Calculated properties

* Cu1 Hg1 Pa1 Te3 in P2₁/m, no. 11: r²SCAN+rVV10 band centre from the valence band top (filled shells, Pa 5f) -1.35 eV, electrons per atom (filled shells, Te 5s) 1.7, band centre from the valence band top (filled shells, Te 5s) -10.96 eV, electrons per atom (filled shells, Te 5p) 4.3, band centre from the valence band top (filled shells, Te 5p) -2.59 eV
* CoIn2Se4 in I-42m: r²SCAN+rVV10 band centre from the valence band top (filled shells, Se 4p) -2.39 eV
* Ce1 K1 Ni1 S3 in Cmcm, no. 63: r²SCAN band centre from the valence band top (filled shells, Ni 3d) -1.96 eV, electrons per atom (filled shells, S 3p) 4.7, band centre from the valence band top (filled shells, S 3p) -3.10 eV
* CsBeSbTe3 in P21/m: r²SCAN+rVV10 band centre from the valence band top (filled shells, Te 5s) -10.78 eV, electrons per atom (filled shells, Te 5p) 4.5, band centre from the valence band top (filled shells, Te 5p) -2.23 eV
* Ag2 Ge1 Pb1 S4 in Ama2, no. 40: r²SCAN band centre from the valence band top (filled shells, Ge 4s) -10.58 eV, electrons per atom (filled shells, Ge 4p) 2.2, electrons per atom (filled shells, S 3p) 4.7, band centre from the valence band top (filled shells, S 3p) -3.03 eV
* Cl6 Cr1 Ti1 Tl1 in C2/c, no. 15: r²SCAN+U+rVV10 band centre from the valence band top (filled shells, Ti 3d) -3.13 eV, electrons per atom (filled shells, Cl 3p) 5.5, band centre from the valence band top (filled shells, Cl 3p) -3.86 eV
* Br8 Tl6 V1 in Fm-3m, no. 225: r²SCAN+U+rVV10 band centre from the valence band top (filled shells, Br 4p) -2.80 eV
* K1 Rb1 S1 Si1 Te2 in C2/m, no. 12: r²SCAN+rVV10 band centre from the valence band top (filled shells, Te 5s) -9.90 eV, electrons per atom (filled shells, Te 5p) 4.8, band centre from the valence band top (filled shells, Te 5p) -1.12 eV, electrons per atom (filled shells, S 3p) 4.7, band centre from the valence band top (filled shells, S 3p) -3.35 eV
* USe2Cl2 in C2/m: r²SCAN+rVV10 band centre from the valence band top (filled shells, Cl 3p) -3.67 eV
* Ag1 Br6 Sn1 Tl1 in P-31c, no. 163: r²SCAN+rVV10 band centre from the valence band top (filled shells, Sn 5s) -8.28 eV, electrons per atom (filled shells, Sn 5p) 1.9, electrons per atom (filled shells, Br 4p) 5.3, band centre from the valence band top (filled shells, Br 4p) -2.41 eV
* Cl6 K1 Sr1 Tl1 in P-31c, no. 163: r²SCAN+rVV10 band centre from the valence band top (filled shells, Cl 3p) -0.84 eV
* Cd1 Mg1 P4 Sn2 in I-4, no. 82: r²SCAN+rVV10 band centre from the valence band top (filled shells, P 3p) -2.30 eV
* Co2Sn3Se3 in R-3: r²SCAN band centre from the valence band top (filled shells, Se 4p) -3.74 eV
* RbMoH2Cl8 in P-1: r²SCAN+U+rVV10 band centre from the valence band top (filled shells, Cl 3p) -2.10 eV
* Cs2NaSbBr6 in Fm-3m: r²SCAN+rVV10 band centre from the valence band top (filled shells, Br 4p) -1.85 eV